DFT results

## Ru (space group P63/mmc), (20-21) surface, unreconstructed, terrace ending in a close pair of planes, vicinal to (10-11), lowest-energy edge termination in PBEsol, whose least coordinated atom is Ru with 8 neighbours
LDA on rescaled PBEsol geometries results
remark: not checked against measurements
E_surf: 3.64 J m⁻²

## slab model of the tetragonal ZrO2 (101) surface (P42/nmc, free-standing, 8 cation layers), indexed on a 3.6 × 3.6 × 5.2 Å cell, bare
one-shot HSE06 on r²SCAN+rVV10 orbitals and geometries results
remark: not checked against measurements
E_surf (mean of both faces): 1.16 J m⁻²
E_rel (reference: bulk monoclinic P21/c): 302.5 meV per cation
total energy of the corresponding bulk phase relative to the bulk m-phase (P21/c): 96.6 meV per cation